| crystal | space group | functional | remark | energy of mixing from PbSe2 and PbS2 in the I4/mcm structure [meV/atom] |
|---|---|---|---|---|
| Pb$_{2}$Se$_{3}$S | Fmm2, no. 42 | DFT-LDA | doubtful: the cell and its end members may not have kept one structure | 15.88 |